Computed values

Ca4Au3Sn (#25) by DFT-r2SCAN => atomic volume 26.2 Å³ per atom
LaGeSb (#63) by r2SCAN+rVV10 => atomic volume 27.0 Å³ per atom
Rh2ZnB (#160) by DFT-r2SCAN => atomic volume 12.3 Å³ per atom
Rh2IrGe4 (#12) by DFT-r2SCAN => atomic volume 17.3 Å³ per atom
ScPdCuGa (#216) by DFT-r2SCAN => atomic volume 15.3 Å³ per atom
Ca2PuO4 (Pbam) by r2SCAN+U => atomic volume 14.3 Å³ per atom
Sr4GeAs4 (#137) by r2SCAN+rVV10 => atomic volume 29.0 Å³ per atom
KSrHgSb (#216) by r2SCAN+rVV10 => atomic volume 32.4 Å³ per atom
FrKSb3 (Fmmm) by r2SCAN+rVV10 => atomic volume 43.7 Å³ per atom
Mo13O33 (#1) by r2SCAN+U => atomic volume 13.4 Å³ per atom
Zr3Ir2In3 (#189) by DFT-r2SCAN => atomic volume 20.2 Å³ per atom
VCo5Ni6 (#71) by DFT-r2SCAN => atomic volume 10.8 Å³ per atom